Calculated properties

| Crystal | Symmetry | Method | Result |
|---|---|---|---|
| Ni3Pd2Cl10 | C2/m | r2SCAN+U | V/N 22.0 Å³/atom |
| tetragonal BiRa2O3I | No. 129 | r2SCAN+rVV10 | V/N 24.7 Å³/atom |
| monoclinic TcRbF5 | No. 15 | r2SCAN+rVV10 | mass per unit volume 4.10 g/cm3; cohesive energy per atom 4.41 eV/atom |
| cubic Ni2BaF6 | No. 225 | PBE | mass per unit volume 4.68 g/cm3; formation energy with respect to competing phases 18 meV per atom; cohesive energy per atom 4.47 eV/atom |
| rhombohedral PaRa2SbO6 | No. 148 | r2SCAN | V/N 17.6 Å³/atom |
| Ba2Ca(BO3)2 | C2/m | r2SCAN | enthalpy of formation -3.10 eV/atom |
| monoclinic CoLiP2O7 | No. 4 | r2SCAN+U | enthalpy of formation -2.22 eV/atom |
| tetragonal NH4FeF3 | No. 115 | r2SCAN+rVV10 | mass per unit volume 3.07 g/cm3; cohesive energy per atom 3.87 eV/atom |
| rhombohedral LuOCl | No. 166 | r2SCAN+D4 | exfoliation energy (E_exf) 10.0 meV/Å^2; exfoliation energy without dispersion correction 2.2 meV/Å^2 |
| Ni2AsO6 | P312 | r2SCAN+U | V/N 9.4 Å³/atom |
| rhombohedral MoTaMn2O6 | No. 146 | r2SCAN+U | net magnetic moment μ 0.00 μ_B/atom |
| trigonal Gd2CF2 | No. 164 | r2SCAN+rVV10 | net magnetic moment μ 0.00 μ_B/atom |